DFT results

Crystal & Space group & System & Theory & Result \\
\hline
NaSr2OsS6 & Fm-3m & at 6 GPa & GGA-PBE & density of states N(E) averaged over approximately E_F ± 0.2 eV 0.822 states/eV per atom \\
TiVO4 & Cmmm & - & r²SCAN & density of states N(E) averaged over approximately E_F ± 0.2 eV 0.450 states/eV per atom; DOS spin polarization near E_F 100 %; highest spin moment of any atom 1.014 μB \\
NbTi3Si4 & Pm & - & WC & density of states N(E) averaged over approximately E_F ± 0.2 eV 0.483 states/eV per atom \\
PtGe & F-43m & - & GGA-PBEsol & density of states N(E) averaged over approximately E_F ± 0.2 eV 0.440 states/eV per atom; average electron speed at the Fermi level 9.171 10⁵ m/s \\
Ni2GeSi & P21/m & -0.8% biaxial strain in the (100) plane & GGA-PBEsol & density of states N(E) averaged over approximately E_F ± 0.2 eV 0.286 states/eV per atom; average in-plane stress (σ_xx + σ_yy)/2 (tensile > 0) -1.454 GPa \\
HfTaSe4 & - & atomically thin sheet, in-plane strain: -1.5%, biaxial & PBEsol+SOC & density of states N(E) averaged over approximately E_F ± 0.2 eV 0.387 states/eV per atom \\
Pd3Au3Sn2 & R-3m & - & LDA & density of states N(E) averaged over approximately E_F ± 0.2 eV 0.392 states/eV per atom \\
WTiO4 & Cmmm & - & GGA-PBE & density of states N(E) averaged over approximately E_F ± 0.2 eV 0.640 states/eV per atom; G_Hill 104.0 GPa; Hill-averaged Young's modulus 271.2 GPa \\